DFT results

| Formula | Space group | System | Functional | Remark | Formation enthalpy [eV] |
|---|---|---|---|---|---|
| KAuS3 | C2/c, No. 15 | neutral sulfur vacancy (4-fold site), 30-atom cell, chemical potentials of the pure elements | HSE06 | doubtful: it includes the strain energy of another functional's geometry | 0.3 |
| Hf5AlSn2 | C2/c | neutral Sn vacancy, 32-atom cell, from the pure elements | PET-OMAD-S (machine-learned potential) | - | 3.2 |
| InGa4AsSb4 | Cm, No. 8 | neutral gallium vacancy (site 4 of 4), 30-atom cell, chemical potentials of the pure elements | HSE06 | doubtful: it includes the strain energy of another functional's geometry | 3.1 |
| W3MoC4 | P-6m2, No. 187 | neutral carbon vacancy (next to 3 Mo and 3 W), 32-atom cell, chemical potentials of the pure elements | r²SCAN | - | 2.7 |
| Tl2Sn2S3 | C2/c, No. 15 | neutral tin vacancy, 28-atom cell, chemical potentials of the pure elements | PBEsol | - | 1.5 |
| ScZnRhO4 | Imma, No. 74 | neutral zinc on the scandium site, 28-atom cell, chemical potentials of the pure elements | r2SCAN+rVV10 | - | 6.3 |
| Pb7S3Se3Te | P1, No. 1 | neutral selenium vacancy (site 2 of 3), 28-atom cell, chemical potentials of the pure elements | r²SCAN | - | 2.6 |
| In3N2P | R3, No. 146 | neutral phosphorus vacancy (site 1 of 2), 24-atom cell, chemical potentials of the pure elements | mBEEF | doubtful: it includes the strain energy of another functional's geometry | 1.7 |